First-principles data

[r²SCAN ΔSCF on r²SCAN+rVV10 geometries] a-HfO2 with OH coverage of 6.7 nm⁻², surface Hf atom (bonded to 6 O, and to Cl of the adsorbate; 3.2 Å below the adsorbate-free surface's top heavy atom) beside reacted SiMeCl3 (split into CH3Cl2Si (on O) and Cl (on Hf)), adsorbed at an areal density of 0.84/nm² (remark: its lab check passed, but had no case like this; one small patch, and a learned potential made the glass; its calibration, in a metal, may not carry over; other products may be lower; less sure for a transition metal in a compound): EB(Hf 4f7/2) (adsorbate-free surface E_vac = 0, calibrated to one experimental line) = 20.81 eV